Calculated properties

The V_{Tl}^{0} defect in Cu2 Te2 Tl1 (I4/mmm) (25-atom cell, from the pure elements) was studied in rSCAN (remark: doubtful: it includes the strain energy of another functional's geometry), where its formation energy equals 0.41 eV.
Within DFT-PBE, Fe3 Ni2 (0001) (R-3m) (8.2 Å film) is found to have an E_vac − E_F of 3.82 eV.
Within DFT-PBE, Au1 Cu1 Sn2 (Pnnm) is found to have a ΔE_f of -0.11 eV atom⁻¹.
Within MACE-MPA-0 (machine-learned potential), Mn3 Sn1 (0001) (P6_3/mmc) (8.6 Å film) is found to have a surface energy γ of 1.22 J/m2.
The (0001) surface of ZnAg3 (P63/mmc) (11.6 Å film) was studied in WC, where its computed band-gap energy equals 0.00 eV.
Within DFT-PBE, ordered CsI0.5Br0.5 (P4/mmm) is found to have a computed band-gap energy of 3.78 eV.
Within DFT-PBEsol, the P_{As} defect in TaAs (tantalum arsenide) (I4_1md) (1 in 18) is found to have a unit-cell parameter a of 3.422 angstrom, a lattice parameter c of 11.62 angstrom, an average nearest-neighbor distance at the 6-coordinate dopant site of 2.549 angstrom and a relative change in mean atomic volume of -0.552 %.
Mo1 N4 Zr3 (11-20) (P-6m2) (4.7 Å film) was studied in DFT-r2SCAN, where its computed band-gap energy equals 0.00 eV.